DFT results

WNiCuAl (No. 99); EAM (force field) (remark: doubtful: it relaxed to a cell whose proportions differ from the given one's by over 8%); Voigt–Reuss–Hill shear modulus 47.88 GPa; E_VRH 128.1 GPa; elastic constant C11 172.9 GPa; elastic constant C12 107.9 GPa; elastic constant C13 117.7 GPa; elastic constant C33 150.0 GPa
TiWRuCo (No. 99); PET-OMat-S (machine-learned potential); Voigt–Reuss–Hill shear modulus 81.79 GPa; E_VRH 217.2 GPa; elastic constant C11 327.0 GPa; elastic constant C12 95.43 GPa; elastic constant C13 192.0 GPa; elastic constant C33 302.5 GPa